hexagonal CaRh3Ge2 (P6/mmm) by r²SCAN -> calculated band gap 0.00 eV
MgCu2-type SrAl2 (Fd-3m) by r²SCAN -> shear modulus 41 GPa, Young's modulus 96 GPa
tetragonal LiSiBO4 (I-4) by DD-r²SCANH -> calculated band gap 11.03 eV
Rb2Te2 (P-62m) by HSE -> calculated least direct gap 1.73 eV
CoNi2 (Immm) by r²SCAN -> density 9.24 g/cm³, energy above competing phases 1 meV/atom, cohesive energy 4.69 eV/atom, states at Fermi level 0.75 per eV per atom
hexagonal Nb3Fe3Be2B (P-62m) by r²SCAN -> density 7.45 g/cm³, energy above competing phases 72 meV/atom, cohesive energy 5.47 eV/atom, states at Fermi level 0.44 per eV per atom
orthorhombic cesium arsenate (Pmmn) by GGA-PBE -> density 4.52 g/cm³, energy above competing phases 10 meV/atom, cohesive energy 3.86 eV/atom
monoclinic MgVP2O7 (C2) by r²SCAN+U -> calculated least direct gap 3.29 eV
Na3MgNbO5 (P-1), no spin by r²SCAN -> volume 11.3 Å³/atom
orthorhombic Cr3ReB2 (Fdd2), spin-paired calculation by r²SCAN -> density 10.23 g/cm³, cohesive energy 5.32 eV/atom, states at Fermi level 0.697 per eV per atom
cubic magnesium chloride fluoride (P213) by HSE -> calculated least direct gap 7.17 eV
half-Heusler TaRhSn by r²SCAN with spin-orbit coupling -> inversion energy by r2SCAN (negative if inverted) 1.45 eV